DFT results

Bi₂Pb₄Se₅Te₂ [R3̄m]
functional: hybrid DFT (HSE06)
calculated E_g (monolayer): 0.98 eV

IrSe₃Sn [P2₁/m]
functional: r2SCAN+rVV10
calculated E_g (monolayer): 0.00 eV

GeSe₂ [P2₁/c]
functional: r2SCAN+rVV10
calculated E_g (monolayer): 2.18 eV

Ca₂P₂Se₆ [R3̄]
functional: r2SCAN+rVV10
calculated E_g (monolayer): 2.81 eV
calculated minimum vertical band gap of the free-standing layer: 2.81 eV

Th(C2O4)2·2H2O [C2/c]
functional: hybrid DFT (HSE06)
calculated E_g (monolayer): 5.18 eV

Au₃Ba₇Sr [Cm]
functional: r2SCAN+rVV10
calculated E_g (monolayer): 0.00 eV

TbHoO2Br2 [P4mm]
functional: hybrid DFT (HSE06)
remark: 4f levels left out
calculated E_g (monolayer): 5.96 eV

Bi₃I₄LaO₄ [Amm2]
functional: r2SCAN+rVV10
calculated E_g (monolayer): 2.10 eV
calculated minimum vertical band gap of the free-standing layer: 2.12 eV
calculated monolayer bandgap with SOC: 1.60 eV